Calculated properties

Calculations on UH2(BH4) [P-3m1, No. 164] with GGA-PBE yield a ρ of 5.60 g/cm3, a formation energy with respect to competing phases of 55 meV per atom, a cohesion energy of 3.40 eV/atom and a DOS at EF of 0.43 per eV per atom.
With GGA-PBE, we obtain for CeRh2Ga2 [P4/nmm, No. 129] a net magnetic moment μ of 0.2 Bohr magnetons per atom.
Calculations on K2LiCuTe2 [P-4m2, No. 115] with r2SCAN+rVV10 yield a ρ of 4.05 g/cm3, a formation energy with respect to competing phases of 34 meV per atom and a cohesion energy of 3.04 eV/atom.
Calculations on VCrB4 [P6/mmm, No. 191] with r²SCAN yield a ρ of 5.15 g/cm3, a formation energy with respect to competing phases of 0 meV per atom, a cohesion energy of 6.05 eV/atom and a DOS at EF of 0.32 per eV per atom.
With HSE06+D3, we obtain for CdAsO2Cl [P1, No. 1] a ΔEf of -1.2 eV/atom.
With r²SCAN, we obtain for Hf3ZrBN3 [Pm-3m, No. 221] a bulk modulus B0 of 246 GPa.
Calculations on CsCuCrF6 [Imma] with r2SCAN+rVV10 yield an average volume per atom of 15 Å3/atom.
Calculations on orthorhombic calcium ferrate(IV) with r2SCAN+U yield a G-modulus of 88.8 GPa and an E-modulus of 227 GPa.
Calculations on Al2Ti2O7 [Cm, No. 8] with r²SCAN yield a net magnetic moment μ of 0.0 Bohr magnetons per atom.
With r2SCAN fit to orders, we obtain for rhombohedral lanthanum orthoferrite (transition: Néel) a θCW (fit to energies of magnetic configurations) of -1324 K, a spin-wave bandwidth (total-energy mapping method) of 127 meV and a spin-wave velocity vsw from exchange constants fitted to different magnetic orders of 44.4 km/s. Measurements on LaFeO3 (Pnma) find a Curie-Weiss temperature of -2000 K (very approximate, Curie-Weiss law poorly obeyed).
Calculations on TbCoGa [Pnma, No. 62] (no spin) with GGA-PBE yield a bulk modulus B0 of 96 GPa.
With GGA-PBE, we obtain for Hf5Sn2S12 [C2/m] a ΔEf of -1.3 eV/atom.